Calculated properties

gaseous Mo(NtBu)2H, name: bis(tert-butylimido)hydridomolybdenum
functional: binary-encounter-Bethe (BEB) theory on Hartree-Fock orbitals with an ωB97M-V threshold
remark: not checked against measurements; Hartree-Fock's electronic state may differ from DFT's
electron-impact ionization rate coefficient (Maxwellian electrons, kT = 2 eV): 8.5e-16 m³/s
electron-impact ionization rate coefficient (Maxwellian electrons, kT = 3 eV): 5.9e-15 m³/s
electron-impact ionization rate coefficient (Maxwellian electrons, kT = 5 eV): 3.7e-14 m³/s
electron-impact ionization rate coefficient (Maxwellian electrons, kT = 10 eV): 2e-13 m³/s

beta-Si$_3$N$_4$, Fe in an interstitial position ($\mathrm{Fe_{i}}$), net magnetization 3 μB (q = -1), 2 μB (q = -2), metastable geometry for q = -2
functional: r²SCAN
mass-weighted displacement ΔQ between the charge states (-1/-2): 2.97 amu^½ Å
largest displacement of an atom between the charge states (-1/-2): 0.30 Å